Computed values

reaction Rh(hfac)(CO)2* → Rh(CF3C(O)CC(CF3)O)(CO)2* + H* on Rh(111) precovered with 7.6 O per nm², 1.57 nm² cell, hfac: hexafluoroacetylacetonate by r2SCAN+rVV10//rev-vdW-DF2 (remark: the same calculation in rev-vdW-DF2 missed its lab check on clean surfaces' barriers; the layer rearranges into a higher form than its reference, and a lower one may exist; the layer has a lower arrangement that the search missed; the barrier may be too high, as the path starts above the reactants' lowest state; the surface itself rearranges; the search may have missed a lower arrangement of the layer; the slab's lower magnetic state isn't used) → Ea from the adsorbed reactant 2.36 eV